rhombohedral AsCdSSc in R3m / GGA-PBEsol / E_form -0.78 eV per atom
rhombohedral ClLi₂O₆Sc in R3̄ / MACE-MPA-0 (machine-learned potential) (remark: without LO-TO splitting) / highest optical phonon frequency at Γ 613 cm⁻¹
triclinic C₂ClNO in P1̄ / r2SCAN+D3(BJ) (remark: doubtful) / lattice parameter along the a axis 3.968 Å / unit-cell parameter c 6.822 Å
rhombohedral AlN in R3m / vdW-DF-C09 / theoretical electronic band gap 3.78 eV; vs measured: AlN (2H, P63mc): band gap 6.2 eV (300 K)